Computed values

| crystal | space group | system | theory | remark | result |
|---|---|---|---|---|---|
| In3Ga2P5 | I-4m2 | - | DFT-PBEsol | - | elastic constant C13 55.82 GPa; elastic constant C33 109.3 GPa; elastic constant C44 49.14 GPa; Poisson's ratio (Hill average) 0.276; Vickers hardness (empirical estimate) 5.788 GPa; longitudinal speed of sound in a polycrystal 5.205 km/s |
| TiNi₂Al₅(100) surface | I4/mmm | 5.9 Å thick | DFT-PBEsol | - | surface energy 1.92 J/m2 |
| ScHfIrPd(110) surface | F4̄3m | 6.9 Å thick | hybrid DFT (HSE06) | - | calculated band gap 0.00 eV |
| Al8C3N4 | R-3m | H substituting for N (site 2 of 2), 1 in 12 | DFT (r2SCAN) | - | lattice constant a 3.227 Å; lattice constant c 55.10 Å; change in volume per atom 0.783 % |
| MAX-phase Mo₂GaC | - | Sn_Mo, substitution level 1/16 | PBEsol+DMFT | - | largest lasting moment of a d shell in the paramagnet 0.135 μB; largest instantaneous moment of a d shell 1.756 μB |
| Ca₂AsH | P4/nmm | - | DFT (LDA) | - | hole mass (harmonic mean over directions) 0.494 m_e |
| Ga₂AlP₂As | Fmmm | - | SevenNet-l3i5 (machine-learned potential) | - | volume 17.2 Å³/atom |
| VNiGe | P21/m | (001) surface, 13.4 Å film | PET-OMat-S (machine-learned potential) | - | surface energy 2.24 J/m2 |
| K₂NbRuO₆ | Fm3̄m | neutral Vac_K, 30-site supercell | DFT (r2SCAN) | - | mean outward shift of the defect site's first shell of neighbours 0.004 Å; largest shift of a host atom 0.070 Å |
| TiCuSb | I4/mmm | neutral Cuᵢ, 30-atom supercell, referenced to the pure elements | r²SCAN+SOC | doubtful: it includes the strain energy of another functional's geometry | formation energy 1.37 eV |
| Zr₄InC₂S | P6̄m2 | - | DFT (r2SCAN) | - | lattice constant a 3.396 Å; lattice constant c 13.60 Å |
| Ag2RhBr6 | P-31m | neutral O interstitial, 27-atom cell | HSE06+D3(BJ) | - | density of states within about 0.4 eV of the Fermi level 0.601 states/eV per atom |
| ScCuOS(112̄0) surface | R3̄m | 9.0 Å thick | BEEF-vdW | - | calculated smallest direct gap 1.167 eV |
| Ca₃Sb₂S₄Te₂ | R3̄m | As_S (next to 3 Ca and 3 Sb), substitution level 1/16 | MACE-MPA-0+D3(BJ) (machine-learned potential) | - | substitution energy 1.65 eV |
| Nb5Cr4Al | P4/mmm | neutral Cr vacancy (site 1 of 2), 40-atom cell, from the pure elements | DFT-PBEsol | - | formation energy 2.05 eV |
| tolovkite (IrSbS) | - | P_S, substitution level 1/8 | SevenNet-0 (machine-learned potential) | - | substitution energy 0.02 eV |
| BaZnSn2 | Cmcm | - | hybrid DFT (HSE06) | - | calculated band gap 0.00 eV |
| IrGe₄ | P3₁21 | Zr_Ir, substitution level 1/6 | DFT (r2SCAN) | - | lattice constant a 6.258 Å; lattice constant c 8.057 Å; mean distance from the doped site to its 8 nearest neighbours 2.775 Å; change in volume per atom 3.363 % |
| MgAgBi(110) surface | F4̄3m | 11.7 Å thick | r²SCAN+SOC | - | density of states within about 0.2 eV of the Fermi level 0.160 states/eV per atom |
| In₃Al₂P₄Sb(112̄0) surface | R3m | 4.1 Å thick | hybrid DFT (HSE06) | - | surface energy 0.53 J/m2 |
| CaCuAl | Pnma | (100) surface, 7.0 Å film | r²SCAN+D3(BJ)-ATM | doubtful | density of states within about 0.2 eV of the Fermi level 0.415 states/eV per atom |
| MoTaNbAlC3 | Pm | - | PET-MAD-S 1.6 (machine-learned potential) | - | volume 11.6 Å³/atom |
| Ga₅AlPSb₅ | P1 | neutral Al_Sb (site 3 of 5), 24-atom supercell, referenced to the pure elements | PET-OMat-S (machine-learned potential) | - | formation energy 1.52 eV |
| Ti₆CoSe₂(101̄0) surface | P6̄2m | 11.9 Å thick | DFT (r2SCAN) | - | density of states within about 0.2 eV of the Fermi level 0.747 states/eV per atom; spin polarisation near the Fermi level 13.26 %; largest spin moment on one atom 1.015 μB |